First-principles data

1. bare Si(100) p(2×2) surface with tilted dimers, Si atom (bonded to 3 C and Cl) of intact adsorbed SiMe3Cl, coverage 0.85 per nm²: r²SCAN on r²SCAN+rVV10 geometries (remark: at best metastable, as a reacted form is lower) ground-state Bader charge of Si 2.79 e